Cu2HgSnSe2S2 in Fmm2 by HSE06 hybrid DFT → volume per atom 23.2 Å³/atom
GdVO4, (100) film, about 7 Å thick by HSE06 hybrid DFT → maximum atom-resolved spin moment 6.927 μ_B
ScHfP2 in R-3m, (10-10) surface plane, 10.6 Å film by vdW-DF2 (remark: doubtful: it includes the strain energy of another functional's geometry) → surface energy per unit area 1.81 J/m²
Y6FeSb2 in P-62m, Si atom occupying a Sb lattice site, 1 in 6 by DFT (PBEsol) → a 8.050 Å, c lattice constant 4.097 Å, mean dopant–neighbour distance over the 9 closest atoms 3.103 Å, volumetric strain based on volume per atom -1.415 %
InBi in Pmmn, (010) surface, 8.5 Å film by vdW-DF-cx (remark: doubtful) → vacuum work function 4.46 eV
PdCl2, sheet by DFT (PBEsol) → calculated widest band gap in the vicinity of the Fermi level 0.944 eV, calculated occupied-unoccupied gap 0.944 eV
V2O5 in P21/c, sheet, 1 layer by HSE06+D3(BJ) → E_vac − E_VBM 9.95 eV
Y2InP in R-3m, (11-20) surface plane, 3.9 Å film by HSE06 hybrid DFT (remark: doubtful: it includes the strain energy of another functional's geometry) → surface energy per unit area 1.15 J/m²
α-Ga2O3 in R-3c, B substituting for Ga, 1 in 16 by r2SCAN meta-GGA → calculated widest band gap in the vicinity of the Fermi level 3.367 eV, calculated occupied-unoccupied gap 3.367 eV [observed: undoped Ga2O3 (α, corundum, R-3c): band gap = 5.1 eV]
In6GaN7 in R-3, Y atom occupying an In lattice site, 1 in 12 by HSE06 hybrid DFT → energy of substitution -4.34 eV
Ru2AuAl3 in P4/mmm, (110) surface plane, 8.7 Å film by r²SCAN+SOC → vacuum work function 4.82 eV
Cu2ZnSiS2Se2 in C2, I atom occupying a S lattice site, 1 in 8 by mTASK → total magnetization of the cell 1 μ_B, maximum atom-resolved spin moment 0.291 μ_B